Calculated properties

| crystal | space group | theory | result |
|---|---|---|---|
| InSb2Te | P4/mmm | r²SCAN+rVV10 | Fermi-level DOS including spin-orbit effects 0.49 per eV per atom |
| Ir1 Nb4 Ru4 | I4/mmm | r2SCAN | interband imaginary permittivity ε″ at 0.5 eV 100; interband imaginary permittivity ε″ at 0.75 eV 60; interband imaginary permittivity ε″ at 1 eV 38; interband imaginary permittivity ε″ at 1.25 eV 39; interband imaginary permittivity ε″ at 1.5 eV 46; interband imaginary permittivity ε″ at 2 eV 32 |
| Ac1 Ba2 K1 S4 | P2/m | r²SCAN+rVV10 | average K Bader charge 0.79 e; average Ba Bader charge 1.46 e; average Ac Bader charge 2.07 e; average S Bader charge -1.44 e |
| Co3 Mn1 Ti2 | Cmmm | r2SCAN | shear modulus μ 101 GPa; Young's modulus 253 GPa; Poisson ratio 0.24; mass density 7.08 g/cc; bulk modulus (K) 165 GPa; universal anisotropy factor A_U 0.09 |
| Ac1 F8 In1 Na2 | P2/m | r2SCAN | Bader volume averaged over Na sites 8.5 Å³; Bader volume averaged over In sites 11.3 Å³; Bader volume averaged over Ac sites 21.0 Å³; Bader volume averaged over F sites 15.2 Å³ |
| ZrSb4O12 | I4/mmm | r²SCAN shifted to the HSE06 gap | absorption threshold for vertical transitions at α = 1 μm⁻¹ 3.50 eV; theoretical optical absorption onset relative to E_g 0.50 eV; absorption threshold for vertical transitions at α = 10 μm⁻¹ 3.97 eV; α at 589 nm (direct transitions only) 0.00 per μm; limiting efficiency of a 0.5-micrometre-thick solar cell based on the direct absorption spectrum 1.3 % |
| O1 Sc3 V1 | P4/mmm | r2SCAN | D(E_F) 0.50 per eV per atom |
| In1 Li2 S4 Sc1 | P2/m | r2SCAN | energy separation between the two highest valence bands 0.00 eV |